clean TiN(100), tetrakis(dimethylamido)zirconium adsorbed on a full inhibitor layer of acetic acid (bound by AcOH → C2H3O2* + ½ H2; 5.6 per nm²), less one molecule per cell,, 1.78 nm² cell, gas at 10 Pa by transition-state theory on rev-vdW-DF2//r2SCAN+rVV10 (remark: not checked against measurements; its electronic state is in doubt; with estimated vibrations) -> log10 θ_eq of the intact molecule at 250 °C, neglecting reactions -6.4
α-Ga2O3 in R-3c, P substituting for Ga, charge +2, no free-carrier scattering, 1e20 defects/cm³ by r2SCAN + T-matrix and Boltzmann transport (remark: this method missed its lab check on dopants that give free carriers; the defect's scattering is probably a little low) -> defect contribution to the mean phonon scattering rate at 1.5 THz 0.80 ns⁻¹, defect contribution to the mean phonon scattering rate at 2 THz 3.3 ns⁻¹, defect contribution to the mean phonon scattering rate at 3 THz 38 ns⁻¹, defect contribution to the mean phonon scattering rate at 4 THz 75 ns⁻¹, defect contribution to the mean phonon scattering rate at 6 THz 82 ns⁻¹, defect contribution to the mean phonon scattering rate at 8 THz 110 ns⁻¹
melt-quenched Ta3SiN2 interlayer about 10 Å thick between bcc Mo(110) electrodes, mean of 3 small samples, listed from the bottom up, close-packed rows parallel by DFT (r2SCAN) (remark: this method missed its lab check; a learned potential made the glass) -> rigid work of separation at the weakest rigid cut 4.63 J m-2, work of separation after relaxation at the weakest rigid cleavage plane 3.23 J m-2
additional H adatom on Mo(321) already carrying 10.8 H atoms/nm², 1.11 nm² cell by RPBE//rev-vdW-DF2 (remark: the same calculation in rev-vdW-DF2 missed its lab check on clean surfaces) -> ΔE_f (vs. H2(g)) -0.23 eV, weakening of adsorption relative to the clean surface (positive if weaker) 0.46 eV
isolated neutral S–K atom pair, lowest electronic state found, head-on collision, by centre-of-mass energy by scalar-relativistic CCSD(T) (remark: not checked against measurements) -> r_min at 1 eV 1.922 Å, r_min at 3 eV 1.793 Å, r_min at 10 eV 1.537 Å, r_min at 30 eV 1.239 Å, r_min at 100 eV 0.961 Å, r_min at 300 eV 0.696 Å
P21/c monoclinic phase of ZrO2 with Zn dopants at 3.12% of cation sites and charge-neutralizing O vacancies at 1.56% of sites, clamped to the polar phase's (001) plane at -2% biaxial strain, in its own lowest orientation, one quasi-random Zr31ZnO63 cell by r2SCAN+rVV10 -> cell volume normalised by the number of cation sites 33.98 Å³, mean biaxial stress (tension positive) -9.2 GPa
Cu in Fm-3m, substitutional-interstitial W-C pair (W on the Cu site), 108-site supercell, 1.90 Å apart, sharing 4 host neighbours, C beside 5 Cu by RPBE on rescaled r2SCAN geometries (remark: not checked against measurements) -> binding energy (positive for attraction) 1.300 eV
bare Ru(0001), reaction [C5H9O2]* + HfCl4 → Cl* + [C5H9O2]HfCl3* at a full inhibitor layer of pivalic acid (bound by tBuCOOH → C5H9O2* + ½ H2; 3.8 per nm²), less one molecule per cell,, 1.57 nm² cell, gas at 10 Pa by transition-state theory on optB88-vdW//r2SCAN+rVV10 (remark: not checked against measurements; an upper limit; with estimated vibrations) -> base-10 logarithm of the reactive sticking coefficient, 250 °C 0.0
ZnGaInO4 in P2/m, vacancy-Si pair (V_In–Si_Ga), Ga and Zn ordered in rows, charge -1, spin 1/2, on the In site with 6 O at a mean 2.19 Å, about C1 symmetry by hybrid DFT (HSE06) -> total spin population on the Ga atoms 0.00 electrons, total spin population on the In atoms -0.01 electrons, total spin population on the O atoms 1.01 electrons, total spin population on the Si atoms 0.00 electrons, total spin population on the Zn atoms 0.01 electrons
Dy2O3 in Ia-3, Ta on Dy's site, on the 24d site with 6 O neighbours at a mean 2.28 Å by G0W0 from r2SCAN + r2SCAN relaxation energies (remark: spin-orbit coupling matters here, and is left out; less sure for a partly filled d or f shell; a charge may not be stable; the host's gap may be too narrow; not converged with the cell's size; not checked against measurements) -> ε(+2/+1) − E_v 4.86 eV, ε(+1/0) − E_v 4.79 eV
(Lu, Nb):HfO2, antipolar orthorhombic Pbca, Lu/(all cations) = 12.5%, Nb/(all cations) = 12.5%, stress-free, one quasi-random Hf24Lu4Nb4O64 cell by r2SCAN+rVV10 (remark: not checked against measurements) -> total energy relative to the ferroelectric orthorhombic phase (Pca21) -17.1 meV per formula unit
single-layer NbOI2 with the NbOI2 structure, at +2% biaxial strain, relaxed from a polar start by PBEsol with spin-orbit coupling (remark: not checked against measurements) -> valence band maximum relative to the vacuum above (at X) -5.187 eV, Γ-point CB edge position vs. top vacuum level -4.374 eV
a-HfO2 slab with 6.7 surface OH per nm², reaction O-H* + Hf(OtBu)4 → O-Hf(OtBu)3* + tBuOH (Hf(OtBu)4 = tetrakis(tert-butoxo)hafnium) at a full inhibitor layer of acetylacetone (enol) (bound by Hacac + OH* → C5H7O2* + H2O; 3.3 per nm²), 1.19 nm² cell, gas at 10 Pa by transition-state theory on rev-vdW-DF2//r2SCAN+rVV10 (remark: not checked against measurements; crowded by its periodic images; from a constrained structure, not a true saddle; one patch of a glass that a learned potential made; the final products' energy is unknown; with estimated vibrations) -> log10 of the net rate per site in s⁻¹ at 150 °C, for this reaction in the absence of competing ones -50.7, log10 of the net rate per site in s⁻¹ at 250 °C, for this reaction in the absence of competing ones -42.6, log10 of the net rate per site in s⁻¹ at 350 °C, for this reaction in the absence of competing ones -37.1
isolated neutral Zn–Hg atom pair, lowest electronic state found, head-on collision, by centre-of-mass energy by scalar-relativistic ωB97M-V (remark: not checked against measurements) -> r_min at 1000 eV 0.671 Å, r_min at 3000 eV 0.4952 Å
H2O on Si-terminated RhSi(011) in the MnP structure, indexed with b < a < c by RPBE//rev-vdW-DF2 (remark: the same calculation in rev-vdW-DF2 missed its lab check on binding energies) -> harmonic Gibbs free energy of adsorption at 10 Pa and 200 °C 0.84 eV, harmonic Gibbs free energy of adsorption at 10 Pa and 300 °C 1.06 eV, harmonic Gibbs free energy of adsorption at 10 Pa and 400 °C 1.27 eV
substitution of C2H4N4 for H2O in aqueous [Co(H2O)6]²⁺ to form [Co(C2H4N4)(H2O)5]²⁺, ligand, in any protonation state: 3-amino-1,2,4-triazole by PBE0-D3(BJ)/SMD//B3LYP-D4 with 12 explicit outer waters (remark: the same calculation in ωB97M-V/SMD missed its lab check; the method's mean absolute error on like measurements is 2.2 log units) -> base-10 logarithm of the binding constant K at 25 °C 4.7
3C-SiC, La substituting for Si, charge -1, no free-carrier scattering by r2SCAN + T-matrix and Boltzmann transport (remark: this method missed its lab check on dopants that give free carriers; the defect's scattering is probably a little low; may not be converged in the phonon mesh) -> κ_lat(300 K) at a defect concentration of 1×10¹⁷ cm⁻³ 501 W/(m·K), phonon thermal conductivity at 300 K and a defect density of 1 × 10¹⁸ cm⁻³ 475 W/(m·K), lattice heat conductivity for 1 × 10¹⁹ defects per cubic centimeter at 300 K 371 W/(m·K), κ_latt(300 K) at a defect concentration of 1×10²⁰ cm⁻³ 170 W/(m·K)
dissociation of gaseous RuF(CO)4 into RuF(CO)3 and CO by r2SCAN-D4//ωB97X-D3(BJ) (remark: not checked against measurements) -> bond strength (BDE, 0 K) 1.23 eV
Si3N4/Al0.25Ga0.75N system (polar Al0.25Ga0.75N orientations), N atom (bonded to 2 Si at 1.73 Å and 1 Ga at 1.91 Å; 3.7 Å from the defect's centre; 1.2 Å into the amorphous Si3N4 from the interface at the metal face (0001) of Al0.25Ga0.75N) at interstitial H (charge -1; 0.9 Å into the amorphous Si3N4 from the interface at the metal face (0001) of Al0.25Ga0.75N) in a stack by PBEsol ΔSCF on HSE06 geometries (remark: atoms' shifts narrowly missed their lab check; one small model of the interface; a bond of the stack has broken) -> ΔE_B(N 1s) relative to the same atom in the defect-free system -0.17 eV, ΔE_B^initial(N 1s) vs. the same atom without the defect -0.14 eV, final-state (screening) contribution to the N 1s binding energy shift relative to the same atom in the defect-free structure -0.03 eV
vacuum-separated ZrO2 (100) slab containing 6 cation planes and constructed from the non-centrosymmetric orthorhombic structure (space group Pca2_1), polar axis c, with 1 NH3 taken up on each face per 26 Å² cell by r2SCAN+rVV10 (remark: not checked against measurements; sensitive to the arrangement of H) -> absolute value of the vacuum-level discontinuity across the film 0.00 eV, ΔIP vs. bare film (bulk VBM reference, mean of both surfaces) -1.09 eV
a-SiO2 slab with 4.1 surface OH per nm², reaction O-H* + Ru(PhEt)(Et-chd) → O-Ru(PhEt)(Et-chd·H)* (Ru(PhEt)(Et-chd) = (1-ethyl-1,4-cyclohexadiene)(ethylbenzene)ruthenium) at a full inhibitor layer of acetic acid (bound by AcOH + OH* → C2H3O2* + H2O; 3.4 per nm²), less one molecule per cell,, 1.45 nm² cell by HSE06-D3(BJ)//r2SCAN+rVV10 (remark: not checked against measurements; a spectator ligand has slipped on or left its metal; an unconfirmed saddle; one patch of a glass that a learned potential made; the slab has a lower form) -> E_TS − E(separated reactants) 0.97 eV, transition-state destabilization by the inhibitor (positive if raised), inhibited minus uninhibited surface at their respective best sites 1.77 eV
atomic N adsorbed on bare θ-TaN(0001), ending in Ta, coverage 1.12 per nm² by r2SCAN+rVV10 (remark: the surface is metastable, as it has a lower form) -> surface deformation energy 0.10 eV, interaction energy between the distorted adsorbate and distorted surface -7.89 eV, non-local van der Waals contribution to the adsorption energy -0.11 eV, ΔZPVE upon adsorption 0.09 eV, largest harmonic wavenumber of the adsorbed species 616 cm⁻¹
α-GeSe in Pnma, Y substituting for Ge by r2SCAN+rVV10 with HSE06 band edges (remark: a further charge may be stable; this method missed its lab check) -> q_max (stable charge states) 1 e, lowest stable net charge 0.00 e
clean Cu2O(111), reaction Cu(acac)* + H* (on O) → Cu vacancy holding 1 H + Cu(acac)(g) at a top Cu atom (originally bonded to 1 O), 1.24 nm² cell by RPBE//r2SCAN+rVV10 (remark: not checked against measurements; its electronic state is in doubt) -> ΔE_des of the etch product 0.91 eV